KNaLiCu3P2 [#160]
functional: PET-MAD-S 1.6+D3(BJ) (machine-learned potential)
mean atomic volume: 18 Å³ per atom